r²SCAN run on GaN (space group P6_3mc), Ge_Ga at an a-type edge threading dislocation, Burgers vector 1/3⟨11-20⟩, line along [0001], glide plane (1-100), core structure: 8 ring, one defect per 10.4 Å of line finished: shortest bond length of Ge at the dislocation core in the +1 charge state = 1.79 Å, net atomic charge of Ge at the dislocation core from Löwdin population analysis, charge state +1 = 1.27 e, distance r from the core center, most stable site, charge state +1 = 2.0 Å, Voronoi excess volume, before segregation, of its most favourable core site at charge +1 = -8.3 %
r²SCAN run on SiC (space group P6_3mc), Ge on the Si sublattice at the C-terminated core of the Frank partial dislocation of vacancy character, 4H polytype, b = 1/4[0001], u = ⟨11-20⟩, stacking-fault plane (0001), lowest-energy core model found, linear defect density 1 per 12.3 Å finished: nearest-neighbour distance of Ge in the bulk, charge state 0 = 1.96 Å, net charge on the germanium atom from Löwdin population analysis, for the bulk defect with total charge 0 = 0.89 e, relaxation volume Ω_rel in the bulk for charge state 0 = 3.0 Å^3